First-principles data

Compound & Symmetry & Method & Remark & Energy of formation [eV/atom] \\
\hline
Ca₂GeSnZn₂ & P6̄m2, no. 187 & SCAN+rVV10 & - & -0.6 \\
sodium calcium cobalt hydride NaCaCoH₆ & F4̄3m, no. 216 & PBEsol & - & -0.5 \\
AtCu & F4̄3m, no. 216 & LAK & - & -0.4 \\
ZrTiAg & P4/mmm & SevenNet-l3i5 (machine-learned potential) & - & -0.1 \\
hafnium zirconium niobium nitride Hf₂Zr₃NbN₆ & P6̄2m, no. 189 & TM & - & -1.7 \\
LaTiP2 & R-3m & r²SCAN & - & -1.4 \\
lithium indium aluminum telluride Li₃InAl₂Te₆ & I4̄, no. 82 & SCAN & doubtful: it includes the strain energy of another functional's geometry & -0.8 \\
BaSr2Ga3Sn3H3 & R3 & MS0 & doubtful: it includes the strain energy of another functional's geometry & -0.5 \\